DFT results

Compound & Symmetry & System & Theory & Result & expt. \\
\hline
NdCoSi & P4/nmm, no. 129 & - & DFT (r2SCAN) & mass density 6.72 g/cm^3; formation energy with respect to competing phases -59 meV atom⁻¹; DOS(E$_F$) 0.32 per eV per atom & - \\
CoZr6Cl15 & Im-3m & - & r2SCAN+rVV10 & mass density 3.58 g/cm^3; formation energy with respect to competing phases -66 meV atom⁻¹; cohesive energy E$_c$ 4.78 eV per atom & - \\
CdZn$_2$Te$_3$ & Cc, no. 9 & - & r2SCAN+rVV10 & mass density 5.75 g/cm^3; formation energy with respect to competing phases 5 meV atom⁻¹; cohesive energy E$_c$ 2.56 eV per atom & - \\
MoGeSi & P4/nmm & - & DFT (r2SCAN) & mass density 7.66 g/cm^3; formation energy with respect to competing phases 41 meV atom⁻¹; cohesive energy E$_c$ 5.00 eV per atom; DOS(E$_F$) 0.08 per eV per atom & - \\
MgIrGe & Pnma, no. 62 & - & DFT (r2SCAN) & mass density 9.81 g/cm^3; formation energy with respect to competing phases -43 meV atom⁻¹; cohesive energy E$_c$ 4.76 eV per atom; DOS(E$_F$) 0.36 per eV per atom & - \\
Ba$_2$Cu$_2$CoO$_2$S$_2$ & I4/mmm, no. 139 & - & DFT (r2SCAN) & mass density 5.95 g/cm^3; formation energy with respect to competing phases 90 meV atom⁻¹; cohesive energy E$_c$ 4.67 eV per atom & - \\
perovskite HoCrO$_3$ & - & - & r2SCAN+rVV10 & mass density 8.21 g/cm^3; formation energy with respect to competing phases -71 meV atom⁻¹ & - \\
Sm2Hf2O7 & Fd-3m & - & DFT (r2SCAN) & mass density 8.63 g/cm^3; formation energy with respect to competing phases -37 meV atom⁻¹ & - \\
Hf$_3$Te & P4/nmm, no. 129 & - & r2SCAN+rVV10 & mass density 11.56 g/cm^3; formation energy with respect to competing phases 57 meV atom⁻¹; cohesive energy E$_c$ 6.03 eV per atom; DOS(E$_F$) 0.86 per eV per atom & - \\
VSe & Fm$\bar{3}$m, no. 225 & non-spin-polarized & DFT (r2SCAN) & mass density 6.54 g/cm^3; cohesive energy E$_c$ 3.75 eV per atom; DOS(E$_F$) 2.159 per eV per atom & - \\
Ni$_{32}$B$_{23}$P & Pm, no. 6 & non-spin-polarized & DFT (r2SCAN) & mass density 7.69 g/cm^3; cohesive energy E$_c$ 5.55 eV per atom; DOS(E$_F$) 0.402 per eV per atom & - \\
Ce$_3$Mn$_4$Si$_4$ & Immm, no. 71 & - & DFT (r2SCAN) & mass density 5.97 g/cm^3; formation energy with respect to competing phases 35 meV atom⁻¹; cohesive energy E$_c$ 4.52 eV per atom; DOS(E$_F$) 0.95 per eV per atom & - \\
SrSn(PO$_4$)$_2$ & C2/m, no. 12 & - & r2SCAN+rVV10 & mass density 4.20 g/cm^3; cohesive energy E$_c$ 5.57 eV per atom & SrSn(PO4)2 (C2/c): density = 4.146 g/cm³ (single crystal, 298 K, X-ray density, single-crystal X-ray diffraction) \\
PdPtBi$_2$ & P$\bar{3}$m1, no. 164 & - & DFT (r2SCAN) & mass density 13.08 g/cm^3; formation energy with respect to competing phases -6 meV atom⁻¹; cohesive energy E$_c$ 3.88 eV per atom; DOS(E$_F$) 0.50 per eV per atom & - \\
MgZnGe & P4/nmm, no. 129 & - & r2SCAN+rVV10 & mass density 5.06 g/cm^3; formation energy with respect to competing phases 55 meV atom⁻¹; cohesive energy E$_c$ 2.64 eV per atom; DOS(E$_F$) 0.22 per eV per atom & - \\
Ta$_5$Ga$_2$Sn & Fmmm, no. 69 & - & DFT (r2SCAN) & mass density 13.91 g/cm^3; formation energy with respect to competing phases 16 meV atom⁻¹; cohesive energy E$_c$ 6.33 eV per atom; DOS(E$_F$) 0.61 per eV per atom & - \\
Ag$_{15}$AuSn$_8$Te$_{16}$Se$_8$ & P1, no. 1 & - & r2SCAN+rVV10 & mass density 6.08 g/cm^3; formation energy with respect to competing phases 69 meV atom⁻¹; cohesive energy E$_c$ 3.08 eV per atom & - \\
NaSrSnNbO$_6$ & F$\bar{4}$3m, no. 216 & - & r2SCAN+rVV10 & mass density 5.44 g/cm^3; formation energy with respect to competing phases 27 meV atom⁻¹; cohesive energy E$_c$ 5.69 eV per atom & - \\
Mg$_4$Hg$_{11}$VS$_{16}$ & Fmm2, no. 42 & - & r2SCAN+rVV10 & mass density 6.08 g/cm^3; formation energy with respect to competing phases 96 meV atom⁻¹; cohesive energy E$_c$ 2.76 eV per atom & - \\
InF & Pbcm, no. 57 & - & r2SCAN+rVV10 & mass density 5.90 g/cm^3; formation energy with respect to competing phases 32 meV atom⁻¹; cohesive energy E$_c$ 3.60 eV per atom & - \\
ScGaO$_3$ & C2/m, no. 12 & - & DFT (r2SCAN) & mass density 4.58 g/cm^3; formation energy with respect to competing phases 1 meV atom⁻¹; cohesive energy E$_c$ 6.02 eV per atom & - \\
MnPtAl & P6$_3$/mmc, no. 194 & - & DFT (r2SCAN) & mass density 10.30 g/cm^3; formation energy with respect to competing phases -14 meV atom⁻¹; cohesive energy E$_c$ 5.00 eV per atom; DOS(E$_F$) 0.31 per eV per atom & - \\
Bi3TaO7 & C2221 & - & r2SCAN+rVV10 & mass density 9.44 g/cm^3; formation energy with respect to competing phases 20 meV atom⁻¹; cohesive energy E$_c$ 5.22 eV per atom & Bi3TaO7 (phase not stated): density = 9.327 g/cm³ (from XRD lattice parameters) \\
Hf$_2$CSb & P6$_3$/mmc, no. 194 & - & DFT (r2SCAN) & mass density 11.75 g/cm^3; formation energy with respect to competing phases 25 meV atom⁻¹; cohesive energy E$_c$ 6.55 eV per atom; DOS(E$_F$) 0.43 per eV per atom & - \\